cubic PtAl (P213), one extra Al atom, occupying a Pt site after displacing its Pt atom by PBEsol + dilute-defect thermodynamics (remark: not checked against measurements; a host atom left its site as it relaxed; may not be converged with the cell's size) -> effective formation energy at low temperature (stoichiometric crystal) 4.79 eV
CoSi (P213), added Si atom, having taken the site of one Co, which it pushed off by PBEsol + dilute-defect thermodynamics (remark: not checked against measurements; may not be converged with the cell's size) -> effective formation energy at low temperature (stoichiometric crystal) 6.51 eV